- Fr2LuAgBr6 (Fm-3m), +1.5% uniaxial deformation along [110]: r²SCAN+D3(BJ)-ATM strain energy Es 0.655 meV/atom, uniaxial tensile stress (negative in compression) 0.398 GPa
- Cs2SrF4 (I4/mmm), -1% equibiaxial strain in (001): PBEsol+D3(BJ) strain energy Es 1.375 meV/atom, half-trace of the in-plane stress tensor (compression negative) -1.061 GPa
- wurtz-stannite MgCu2SiSe4, +2.4% axial strain along [010] at fixed cross-section: PBEsol strain energy Es 3.660 meV/atom, uniaxial tensile stress (negative in compression) 2.236 GPa
- Al2Se5 (C2/m), -3% uniaxial deformation along [010]: optB88-vdW strain energy Es 6.442 meV/atom, uniaxial tensile stress (negative in compression) -2.702 GPa
- BaWF6 (Fm-3m), -1% uniaxial deformation along [001]: r²SCAN strain energy Es 0.794 meV/atom, uniaxial tensile stress (negative in compression) -1.199 GPa
- Ga2SeS (P3m1), +0.5% uniaxial deformation along [1-100]: r²SCAN+D4 strain energy Es 0.184 meV/atom, uniaxial tensile stress (negative in compression) 0.508 GPa
- AuInS2 (R-3m), +2% uniaxial strain along [0001], other dimensions held: r²SCAN strain energy Es 7.157 meV/atom, uniaxial tensile stress (negative in compression) 4.757 GPa
- titanium(IV) oxide(B) (C2/m), strained +1.5% in shear between [001] and [010]: GFN1-xTB (tight binding) strain energy Es 0.521 meV/atom, shear stress component 1.057 GPa
- AgTeF6 (Fm-3m), +0.8% equibiaxial strain in (111): PET-MAD-S 1.6 (machine-learned potential) strain energy Es 0.044 meV/atom, half-trace of the in-plane stress tensor (compression negative) 0.061 GPa
- alpha-quartz SiO2 (P3221), +1% uniaxial strain along [0001]: GAM strain energy Es 0.215 meV/atom, uniaxial tensile stress (negative in compression) 1.022 GPa
- HfTi4S10 (C2/m), -1.6% equibiaxial strain in (001): rVV10 strain energy Es 3.493 meV/atom, half-trace of the in-plane stress tensor (compression negative) -1.712 GPa
- B19 TiPt, -2% equibiaxial strain in (001): EAM (force field) strain energy Es 8.415 meV/atom, half-trace of the in-plane stress tensor (compression negative) -4.166 GPa